DFT results

r2SCAN+rVV10 run on a free-standing (010) film of 6 cation layers cut from antipolar orthorhombic (Pbca) HfO2, indexed on a 10.0 × 5.2 × 5.0 Å cell, with 2 HF taken up on each face per 50 Å² cell (remark: not checked against measurements) finished: interlayer relaxation between cation layers 1 and 2 relative to the bulk (numbered from the surface, averaged over both faces) = -1.1 %, interlayer relaxation between cation layers 2 and 3 relative to the bulk (numbered from the surface, averaged over both faces) = 0.4 %, interlayer relaxation between cation layers 3 and 4 relative to the bulk (numbered from the surface, averaged over both faces) = -0.2 %
HSE06 ΔSCF run on 4H-SiC/SiO2 heterostructure formed on the polar faces, O atom (bonded to 2 Si at 1.59 to 1.60 Å with an angle of 133°; 3.0 Å from the defect's centre; 1.8 Å into the amorphous SiO2 from the interface at the C face (000-1) of 4H-SiC) at a C dangling bond (backed by three Si) with added F (charge 0; 0.2 Å into the 4H-SiC from the interface at the C face (000-1) of 4H-SiC) in a stack (remark: atoms' shifts narrowly missed their lab check; one small model of the interface) finished: O 1s CLS vs. mean BE inside defect-free a-SiO2 = -0.71 eV
ωB97M-V//ωB97X-D3(BJ) run on gas-phase reaction Rh(EtCp)(CO)2 + NH2 ⟶ Rh(cyclo[C(CHCH3)CHCHCHCH])(CO)2 + NH3, an abstraction (remark: this method missed its lab check on activation energies) finished: enthalpy of activation at 298 K (doublet pathway, from separated reactants) = 21.9 kJ/mol
HSE06 on r2SCAN geometries run on Ga-Zn-O in the amorphous phase (Ga:Zn at. ratio 2:1), O atom (bonded to 2 Ga and 2 Zn at 1.84 to 2.47 Å), defect-free, quenched sample 5 (remark: such values missed their lab check; a learned potential made the glass) finished: ¹⁷O quadrupole coupling constant (C_Q) = 3.16 MHz
RPBE//rev-vdW-DF2 run on TiI4 adsorbed on Si-terminated C54-TiSi2(111) precovered with 3.7 N(CH3)2 per nm², 1.36 nm² cell (remark: the same calculation in rev-vdW-DF2 missed its lab check on clean surfaces; an adsorbed state may be short-lived; it binds differently on the clean surface) finished: adsorption energy difference from the bare surface (positive if weaker) = -0.09 eV
r²SCAN run on α-alumina, Hf-C pair (HfAl–CO), in its lowest form at each charge (remark: not checked against measurements) finished: (0/1−) CTL above the VBM = 3.86 eV, pressure coefficient of ε(0/-1) − EV = 12 meV/GPa, pressure dependence of the (0/-1) level depth below EC, d(EC − ET)/dP = 37 meV/GPa
r²SCAN run on nickel monoaluminide in Pm-3m, defect complex of Si_Al with off-centre O_Ni, CsCl type structure, 108-site supercell, 4.56 Å apart, on lattice sites 4.75 Å apart, sharing no host neighbours, O beside 4 Al and 1 Ni (remark: not checked against measurements; may include binding to the vacancy beside O) finished: binding energy of the complex (positive if association is favoured) = 0.032 eV
rev-vdW-DF2 run on the reaction CF3C(O)2CC(CF3)O* → CC(CF3)O* + CF3C(O)O* on Rh(100) finished: transition-state C–C bond length for the bond being broken = 2.06 Å, absolute value of the transition-state imaginary frequency, frozen slab = 426 cm^-1, Q_ads^TS (Bader, net) = -1.51 e, ZPE correction to the forward barrier = -0.06 eV
PBEsol run on pristine Ir(111) slab, band of the umbrella of CH3 bonded to Si (3 modes per cell) at the reacting site before the step Cl* + SiMe3* → SiMe3Cl (earlier: SiMe3Cl dissociates at its bond to Cl), 1.0 nm² cell (remark: not checked against measurements) finished: infrared intensity per cell for polarization perpendicular to the surface = 4.6 km/mol
PBE0-D3(BJ) on r2SCAN+rVV10 geometries run on amorphous SiO2 of ordinary density, built by bond switching, reaction Si-O + HBr → Si-Br + H-O of one molecule with one Si-O bond, mean over 3 typical bonds (remark: barely checked against measurements; the glass is a bond-switching model; probably about 0.2 eV too low, to judge by coupled cluster on molecules; at some sites the attacked bond doesn't fully break; at some sites a higher saddle may lie on the way) finished: ETS (vs. free gas + empty glass) = 1.97 eV, energy barrier relative to the most stable pre-reaction complex at the bond = 1.46 eV
B3LYP-D4/C-PCM with no outer waters run on [Sc(C6H5O7)(H2O)4] in aqueous solution, distorted pentagonal bipyramidal, singlet, ligand bound by 1 alcohol O and 2 carboxyl O, protonated at carboxyl O; ligand, in any protonation state: citrate finished: Sc–O (ligand alcohol) bond distance = 2.039 Å, bond distance from scandium to the nearest carboxyl oxygen of the ligand = 2.082 Å, Sc–O(ligand carboxyl) bond length (max.) = 2.153 Å, shortest bond distance between scandium and an aqua ligand = 2.235 Å, largest Sc–Ow bond distance = 2.266 Å
r²SCAN run on In-Ga-O in the amorphous phase (In:Ga at. ratio 3:1), In atom (neighbours O at 2.05, 2.10, 2.11, 2.12 and 2.32 Å; nearest metal In at 3.08 Å; 2.45 Å from the defect) at an O vacancy (charge +2; the missing O was bonded to 2 In and 1 Ga; nearest metals Ga at 2.3 Å, In at 2.5 Å, In at 2.5 Å, Ga at 2.6 Å and In at 2.9 Å) (remark: such values missed their lab check, which had only other elements; a learned potential made the glass) finished: indium-115 quadrupolar coupling C_Q = 351 MHz, EFG asymmetry parameter η = 0.66